First-principles data

We ran DD-r²SCAN on B on Si's site next to O on N's site in beta-Si3N4 in P63/m (on the N site with 3 Si neighbours at a mean 1.74 Å, net spin 1 μB at charge -1 and 0 μB at charge -2, in a metastable form at charge -2) (remark: one charge is never the lowest (negative U); the pair isn't bound at some charges) and found that its trap level Et − Ev (−1/−2) is 5.96 eV and its trap depth Ec − Et (−1/−2) is 0.99 eV.
When the Sr_Hf–Ta_Hf center in monoclinic hafnium oxide in P2₁/c (charge -2, spin 1/2, about C1 symmetry, nucleus: O with 1 Hf at 1.98 Å, 1 Ta at 2.00 Å and 1 Sr at 2.43 Å, 2.0 Å from the atom with the most spin) is calculated with HSE06 hybrid DFT (remark: the sign means little, as η is near 1), the oxygen-17 quadrupole coupling constant (QCC) is -2.11 MHz and the asymmetry parameter of the electric-field-gradient (EFG) tensor is 0.90.
When an ordered monolayer of the carboxylic acid C12H25NO2 (R-COOH → RCOO* + ½ H2, R = 11-aminoundecyl) on clean Mo(110) single-crystal surface (4.09 molecules per nm², 2 per cell) is calculated with BEEF-vdW on rev-vdW-DF2 geometries (remark: not checked against measurements; a carboxylate has bent over, and binds through its carbon too), the SAM formation energy per molecule vs the unfunctionalized surface and gas-phase precursor (negative if exothermic) is -2.41 eV.
When the etch step *Ti + *OH + HF(g) + NH3(g) → *Ti-F + H2O(g) + NH3(g) (HF turning OH into H2O, with NH3 as the proton's relay, with its F going to Ti) on hydroxylated tetragonal SrTiO3(001), SrO-ended, with 3.3 OH that bridge two Sr and 3.3 lattice OH per nm² (1.21 nm² cell) is calculated with rev-vdW-DF2//r²SCAN+rVV10 (remark: not checked against measurements; a better way to the gas may need less; the surface is metastable, as it has a lower form), the energy required to desorb both product molecules into the gas phase is 1.32 eV.
When the etch step (*O)3SiF + ClF3(g) → (*O)2SiF2 + *OClF2 (ClF3 breaking the Si-O back bond) on a-SiO₂ with a surface fluorine concentration of 4.1 at./nm² (at the Si that starts bonded to F at 1.56, O at 1.61, O at 1.62 and O at 1.64 Å, whose 1.64 Å bond breaks, 1.45 nm² cell) is calculated with r²SCAN+rVV10 (remark: one patch of a glass that a learned potential made; one site of one small amorphous model; the surface is metastable, as it has a lower form), the ΔE_ZPE, adsorbed reactant to TS is -0.01 eV, the zero-point energy correction to the TS energy with respect to the isolated reactants is 0.01 eV, the zero-point energy correction to the adsorption energy prior to reaction is 0.02 eV and the vibrational zero-point correction to the product energy with respect to the infinitely separated reactants is 0.02 eV.
When the reaction Al(iPr-amd)(CH3)2* → Al(iPr-amd)(CH3)* + CH3* on Al-terminated NiAl(100) (iPr-amd: N,N'-diisopropylacetamidinate) is calculated with r²SCAN+rVV10//rev-vdW-DF2 (remark: this method puts whole depositions too far uphill), the surface reaction energy ΔE, each adsorbate in its own cell is -0.77 eV.
We ran HSE06-D3(BJ)//r²SCAN+rVV10 on the reaction TiCl4 → TiCl3* + Cl* (dissociative adsorption) on bare Cu2O(111) (1.24 nm² cell) (remark: not checked against measurements; other bonds change too) and found that its reaction energy ΔE (separated reactants → product) is -3.05 eV.
When the reaction Ru(CH2CHCHCH2)(PhEt)* + O* → Ru(CH2CHCHCH2)* + cyclo[C(CH2CH3)(O)CHCHCHCHCH]* on Ru(0001) precovered with 7.5 O per nm² (1.59 nm² cell, PhEt: ethylbenzene) is calculated with harmonic transition-state theory on r²SCAN+rVV10//rev-vdW-DF2 (remark: the same calculation in rev-vdW-DF2 missed its lab check on clean surfaces' barriers; an adsorbate's ring lies on the surface, and has nearly left its metal; an adsorbed state may be short-lived; the barrier may be far too high, as the path may not begin at the reactant's lowest pose; the barrier may be too low, as DFT didn't follow the whole path; DFT didn't follow the whole path; may be too fast, as any rise to the separated fragments isn't counted), the log10 of the forward rate constant in s⁻¹ at 200 °C, per site at unit coverages is -3.7, the log10 of the forward rate constant in s⁻¹ at 300 °C, per site at unit coverages is -0.8 and the log10 of the forward rate constant in s⁻¹ at 400 °C, per site at unit coverages is 1.2.